Calculated properties

At the r²SCAN level, Ag2CuP2O7 (C2/c) shows a shear modulus of 13.0 GPa, a Young's modulus of 36.3 GPa, a Poisson's ratio ν of 0.39, a crystallographic density Dx of 4.67 g/cc, a K of 45.2 GPa and a universal anisotropic index of 3.9. According to r²SCAN, monoclinic Ba₈InSn₂ (C2/m, monoclinic) has a shear modulus of 9.4 GPa, a Young's modulus of 23.7 GPa, a Poisson's ratio ν of 0.26, a crystallographic density Dx of 4.64 g/cc, a K of 15.9 GPa and a universal anisotropic index of 0.66. According to r²SCAN, tetragonal TbZnSn₂ (P4/nmm, tetragonal) has a shear modulus of 36.5 GPa, a Young's modulus of 93.0 GPa, a Poisson's ratio ν of 0.27, a crystallographic density Dx of 8.26 g/cc, a K of 67.1 GPa and a universal anisotropic index of 0.33. According to r²SCAN, orthorhombic Sr₄In₃Ga (Pmm2, orthorhombic) has a shear modulus of 19.3 GPa, a Young's modulus of 47.5 GPa, a Poisson's ratio ν of 0.23, a crystallographic density Dx of 4.63 g/cc, a K of 28.0 GPa and a universal anisotropic index of 1.2. At the r²SCAN level, orthorhombic Pt₂TiAl (Pmmm, orthorhombic) shows a shear modulus of 79.2 GPa, a Young's modulus of 210 GPa, a Poisson's ratio ν of 0.33, a crystallographic density Dx of 12.9 g/cc, a K of 202 GPa and a universal anisotropic index of 1.7. At the r2SCAN+rVV10 level, C2H4NaO6P (P2/c) shows a shear modulus of 16.6 GPa, a Young's modulus of 40.9 GPa, a Poisson's ratio ν of 0.23, a crystallographic density Dx of 2.10 g/cc, a K of 23.8 GPa and a universal anisotropic index of 1.4. At the r²SCAN level, rhombohedral BaNb₂O₃(PO₄)₂ (R3̄c, rhombohedral) shows a shear modulus of 46.3 GPa, a Young's modulus of 104 GPa, a Poisson's ratio ν of 0.13, a crystallographic density Dx of 4.22 g/cc, a K of 46.2 GPa and a universal anisotropic index of 0.57. At the r²SCAN level, tetragonal Mn₂FePt₉ (P4/mmm, tetragonal) shows a shear modulus of 93.0 GPa, a Young's modulus of 246 GPa, a Poisson's ratio ν of 0.33, a crystallographic density Dx of 17.9 g/cc, a K of 235 GPa and a universal anisotropic index of 0.42. According to r²SCAN, rhombohedral Sc₃SnS₆ (R3̄, rhombohedral) has a shear modulus of 29.7 GPa, a Young's modulus of 78.2 GPa, a Poisson's ratio ν of 0.32, a crystallographic density Dx of 3.31 g/cc, a K of 71.3 GPa and a universal anisotropic index of 0.21. According to r²SCAN, monoclinic CaP₄ (P2₁/c, monoclinic) has a shear modulus of 25.8 GPa, a Young's modulus of 66.6 GPa, a Poisson's ratio ν of 0.29, a crystallographic density Dx of 2.35 g/cc, a K of 51.8 GPa and a universal anisotropic index of 0.58. According to r²SCAN, orthorhombic Ta₂NbRu₃ (Pmma, orthorhombic) has a shear modulus of 79.6 GPa, a Young's modulus of 217 GPa, a Poisson's ratio ν of 0.36, a crystallographic density Dx of 13.3 g/cc, a K of 262 GPa and a universal anisotropic index of 0.51. At the r²SCAN level, ruthenarsenite (ruthenium arsenide) shows a shear modulus of 85.3 GPa, a Young's modulus of 222 GPa, a Poisson's ratio ν of 0.30, a crystallographic density Dx of 9.60 g/cc, a K of 187 GPa and a universal anisotropic index of 0.17.